## palladium boride Pd₂B [Pnnm, orthorhombic], after r2SCAN structural relaxation, unit cell with c < a < b
LAK results
Fermi velocity averaged over the Fermi surface: 8.47 ×10⁵ m/s

## L12 TaIr3 [Pm-3m], r2SCAN structure
r2SCAN with spin–orbit coupling results
Fermi velocity averaged over the Fermi surface: 7.50 ×10⁵ m/s